Calculations on the Ru monomer at an A step (square microfacet) on Mg(0001) with r2SCAN+rVV10 (remark: the adatom is metastable, as it's lower once it enters or rearranges the surface) yield a step attachment energy at the ascending step edge, relative to the terrace (negative if bound to the step) of -1.250 eV.